| Formula | Symmetry | System | Theory | Remark | E_f [eV atom⁻¹] |
|---|---|---|---|---|---|
| Sn3Pb3Se2Te4 | #12 | - | MS-B86bl | - | -0.34 |
| Rb3CsH4Se4 | #1 | - | r2SCAN | - | -0.83 |
| Cs2KCdF6 | C2/m | - | SevenNet-0 (machine-learned potential) | - | -2.35 |
| Pb2PdLaSi | #107 | - | LDA | - | -0.47 |
| Ir2LaB2C | #139 | - | vdW-DF-cx | doubtful: it includes the strain energy of another functional's geometry | -0.60 |
| Sn2WZrSe6S2 | #12 | - | r2SCAN | - | -0.66 |
| Na2LiInI4 | I4/mmm | - | HSE06 | - | -1.20 |
| ZnPtCa2 | #38 | - | r2SCAN+SOC | - | -0.67 |
| PtBaF | #166 | - | r2SCAN | - | -2.48 |
| CuLiSc2O4 | #166 | 2/2 superlattice | PBEsol | - | -2.68 |
| Sn3CdZnO8 | #8 | - | WC | - | -1.50 |
| ScZnRbBr6 | #149 | - | r2SCAN+D3(BJ)+SOC | - | -1.82 |
| K2HgSe | Fm-3m | - | HSE06 | - | -0.83 |
| Ga3CuY2 | #8 | - | LDA | doubtful: it includes the strain energy of another functional's geometry | -0.66 |
| GaCd2NaSeS3 | #8 | - | r2SCAN | - | -0.95 |
| MgCd2Zn2Te5 | I-4m2 | - | PBEsol | - | -0.46 |